Computed values

Pd8Si2S (space group No. 12) / DFT-r2SCAN / spectral reflectance R(λ) at 450 nm: 49 % / spectral reflectance R(λ) at 550 nm: 52 % / spectral reflectance R(λ) at 633 nm: 55 % / spectral reflectance R(λ) at 650 nm: 55 %
CaEu4F10 (space group No. 71) / r²SCAN shifted to the HSE06 gap / calculated excess of the optical onset over the energy gap: 0.92 eV / energy at which direct absorption first reaches 10 per micrometre: 3.63 eV / coefficient of direct absorption for 589 nm light: 0.00 per μm / theoretical maximum power conversion efficiency of a 0.5 μm thick solar cell from direct absorption: 3.2 %
Cs2TlYbF6 (space group No. 225) / DFT-HSE06 / calculated bandgap energy: 4.61 eV
Li4MnSbO6 (space group No. 5) / r²SCAN+U shifted to the HSE06 gap / energy at which direct absorption first reaches 1 per micrometre: 2.90 eV / calculated excess of the optical onset over the energy gap: 0.08 eV / energy at which direct absorption first reaches 10 per micrometre: 4.68 eV / coefficient of direct absorption for 589 nm light: 0.00 per μm / theoretical maximum power conversion efficiency of a 0.5 μm thick solar cell from direct absorption: 2.4 %
TlTi2Cl8 (space group No. 2) / r²SCAN+U+rVV10 / nearest-neighbour Ti–Cl distance: 2.21 Å / nearest-neighbour Tl–Cl distance: 3.45 Å
Ba3AlP3 (space group No. 62) / r²SCAN+rVV10 / electron mass parallel to the b-axis: 0.22 mₑ / electron effective mass along the a axis: 0.64 mₑ / electron mass parallel to the c-axis: 0.84 mₑ
BaSrMgSb2 (space group No. 36) / r²SCAN+rVV10 / stiffness matrix element C44: 16.7 GPa / stiffness matrix element C55: 28.1 GPa / stiffness matrix element C66: 34.2 GPa
Mg4PtSn (space group C2/c) / DFT-r2SCAN / spectral extent of optical hyperbolicity: 0.00 eV / average imaginary part of the interband relative permittivity (800–2500 nm): 43
In3Bi2 (space group C2/c) / r²SCAN+rVV10 / nearest-neighbour In–Bi distance: 3.05 Å / In–In nearest-neighbor distance: 3.15 Å
YScTa2Ge2 (space group P4mm) / DFT-r2SCAN / bulk modulus B_0: 118 GPa
TaV5W6 (space group No. 71) / DFT-r2SCAN / unscreened intraband plasma energy: 7.05 eV / unscreened plasma energy (minimum over polarisation directions): 6.72 eV / solar absorptivity of the opaque material: 35 % / daylight transmittance of a 10 nm film: 18 % / spectral extent of optical hyperbolicity: 0.00 eV / average imaginary part of the interband relative permittivity (800–2500 nm): 26
La2Pd3Ag (space group Pnma) / DFT-r2SCAN / La 5d projected DOS at the Fermi level (states/eV per La atom): 0.82 / La 4f projected DOS at the Fermi level (states/eV per La atom): 0.067 / Pd 4d projected DOS at the Fermi level (states/eV per Pd atom): 0.15 / Ag 4d projected DOS at the Fermi level (states/eV per Ag atom): 0.056
Ag6Ge2O7 (space group P21) / r²SCAN shifted to the HSE06 gap / long-wavelength limit of the optical refractive index n_∞: 2.25 / electronic dielectric constant: 5.07 / n at 589 nm: 2.47 / zero-frequency electronic birefringence Δn(0): 0.058 / optical birefringence at 589 nm: 0.146 / energy at which direct absorption first reaches 1 per micrometre: 1.77 eV
Ba5AgAu (space group No. 11) / DFT-r2SCAN / net magnetization: 0.05 μB/atom
SrPdPtAl5 (space group No. 44) / DFT-r2SCAN / heat of formation: -0.76 eV per atom
Fr2Rb2OAt2 (space group No. 139) / r²SCAN+rVV10 / electron density-of-states effective mass: 0.27 mₑ / 300 K effective density of conduction-band states N_C: 3.6e+18 cm^-3 / energy separation to the next conduction band: 1.02 eV / valence-band hole effective mass: 2.0 mₑ / effective hole mass for density of states calculations: 6.7 mₑ / valence band effective density of states N_v at 300 K: 4.3e+20 cm^-3